Simulation summary

Crystal	System	Method	Remark	Result
Ir(111)-(2×2) with 0.25 ML of O in fcc sites	surface O atom (bonded to Ir, and to Si of the adsorbate; 0.9 Å above the adsorbate-free surface's top heavy atom) beside reacted SiH(NMe2)3 (rearranged), coverage 0.98 × 10¹⁴ cm⁻²	r2SCAN ΔSCF on r2SCAN+rVV10 geometries	its lab check passed, but had no case like this; other products may be lower	O 1s XPS peak position on a Fermi-referenced binding-energy scale calibrated with one measured line 530.19 eV
ZrO2(-111) (monoclinic, hydroxylated, bridging OH at 4.5 nm⁻²)	surface O atom (bonded to 3 Zr, and to Hf of the adsorbate; 0.9 Å below the adsorbate-free surface's top heavy atom) beside the adsorbed product of the step O-Hf(C5H5)(NMe2)2* + H2O → O-Hf(C5H5)(NMe2)(OH)* + HNMe2 (earlier: HfCp(NMe2)3 binds at O-H and loses NMe2 as HNMe2), coverage 0.75 × 10¹⁴ cm⁻²	r2SCAN ΔSCF on r2SCAN+rVV10 geometries	its lab check passed, but had no case like this; the product may have lower forms	O 1s core-level binding energy (CLBE, from the surface's pre-adsorption vacuum level, aligned to one measured peak) 534.68 eV; ΔBE(O 1s) vs. the substrate peak 0.02 eV; initial-state component of the O 1s binding energy shift with respect to the substrate line 0.00 eV; final-state contribution to the O 1s core-level shift relative to the substrate peak 0.02 eV